Task: estimate the PBE0-D3(BJ) result for the gas-phase reaction TiBr4 + HF → TiFBr3 + HBr (remark: not checked against measurements).
Answer: enthalpy of reaction at 298 K -16.0 kJ mol⁻¹ and entropy of reaction, ΔS_rxn (T = 298 K, P = 1 bar) 19 J/(mol K)

Task: estimate the B3LYP-D4/C-PCM result for the second transition state in the aqueous cleavage of the Si-N bond of Si(NH2)3-NHSiF3 (a cluster model of silicon nitride) by water (helped by H3PO4) (3 further explicit waters, etchant at 1 mol/L, associative path; at this point: H transfer).
Answer: Si–N_LG distance (LG: leaving group) 1.751 Å and imaginary frequency (absolute value) 873 1/cm

Q: What does PBEsol give for interstitial Cl in AuAl (space group P2₁/m) (lattice parameter β = 92 deg) (remark: not checked against measurements; a host atom left its site as it relaxed; may depend on the cell's size)?
A: The ΔEf relative to the most stable Cl site (Au-rich limit set by E_f = 0 for a native defect) is 1.52 eV, the ΔEf relative to the most stable Cl site (Al-rich limit set by E_f = 0 for a native defect) is 2.47 eV and the defect formation energy relative to the lowest-energy Cl site, with chemical potentials halfway between their extremes is 2.00 eV.

Task: estimate the rev-vdW-DF2//r²SCAN+rVV10 result for Zr(NEtMe)4 adsorbed on bare AlN(10-10) (0.59 intact molecules per nm²) (remark: not checked against measurements; partly dissociated, with a bond stretched by over 18%).
Answer: adsorption energy E_ads (negative = exothermic) -5.24 eV

Q: What does rev-vdW-DF2 give for monolayer GaSe-type AlS on a polar monolayer of CuInP2S6 (√3×√3 on 1×1 cells, rotated by 30°, the polar layer strained to fit, the polar layer's dipole towards GaSe-type AlS, which lies on its side with the Cu) (remark: not checked against measurements)?
A: The VBM relative to the vacuum level above is -6.034 eV and the EC − E_vac,top is -4.429 eV.

Task: estimate the r²SCAN + SOC + Boltzmann transport with a constant mean free path result for YNiGe₂ (space group Cmcm) (r2SCAN-relaxed structure, a < c < b) (remark: the same calculation in r2SCAN missed its lab check).
Answer: single-band carrier concentration at 295 K from the absolute value of the mean RH 2.48 ×10²² cm⁻³ and Hall mobility per nanometre of carrier mean free path (T = 295 K) 1.69 cm² V⁻¹ s⁻¹

Task: estimate the RPBE on rescaled r²SCAN geometries result for a freestanding 0.64-nm-thick (001)-oriented thin film of TiSi₂ (space group Fddd) (short axis a, long axis c, 3 layers of atoms, ordered Cl adsorption on the top surface only, areal density 5.1 at./nm², temperature 300 K, transport direction [11̄0]) (remark: not checked against measurements).
Answer: ballistic conductance divided by width (Gb/W) 5.17 G₀/nm, area-normalized ballistic conductance 0.621 ×10¹⁵ S/m², (G_bal/A)/(G_bal/A)_bulk 1.01, σ/σ_bulk (same constant τ) 0.466 and ballistic conductance ratio G/G_clean (same crystallographic direction) 1.18

Task: estimate the ωB97M-V/SMD//B3LYP-D4 result for the fourth transition state in the aqueous cleavage of the Si-N bond of Si(NH2)(OH)2-NHSiH3 (a cluster model of silicon nitride) by acid hydrolysis with H3O⁺ (3 further explicit waters, etchant at 1 mol/L, associative path; at this point: Si-N breaks).
Answer: WBI(Si–N_leaving) 0.09, intrinsic atomic orbital partial charge on the central silicon atom 1.91 e and leaving N atom charge (IAO) -1.01 e